Calculated properties

HSE06-D3(BJ)//r2SCAN+rVV10 run on noncrystalline SiO₂ surface with 4.1 OH per 100 Å², etch step (*O)3SiF + Cl2(g) → (*O)2SiClF + *OCl (Cl2 breaking the Si-O back bond), Si center, neighbors before reaction F (1.59 Å), O (1.60 Å), O (1.63 Å) and O (1.63 Å), scission of the 1.63 Å bond, 1.45 nm² cell (remark: its electronic state is in doubt; one patch of a glass that a learned potential made; one site of one small amorphous model; the reference surface relaxed to a lower form; the surface is metastable, as it has a lower form) finished: calculated transition-state bandgap of the thin slab with surface states = 2.51 eV